Calculated properties

Within r²SCAN+D4, SbOI [Pnma] is found to have a density of 5.24 g/cm³ and an energy above competing phases of 43 meV/atom.
AlH3 [R-3c] was studied in r2SCAN, where its density equals 1.49 g/cm³, its energy above competing phases equals -69 meV/atom and its cohesive energy equals 2.72 eV/atom. Experimentally, AlH3 (R-3c) has a density of 1.477 g/cm³ (α) and a cohesive energy of 2.67 eV per atom.